## polar orthorhombic ZrO2 (space group Pca2_1) with 3.12% of the cations replaced by Al and 1.56% of the anions replaced by Cl, stress-free, one quasi-random Zr31AlO63Cl cell, uniform polarization reversal with oxygen crossing the cation planes, through Pbcm
LDA results
remark: the same calculation in r2SCAN+rVV10 missed its lab check; real films switch at far lower fields
intrinsic Ec from the steepest slope of the path (forward): 13.0 MV/cm
Ec (intrinsic, max. path slope, backward): 13.0 MV/cm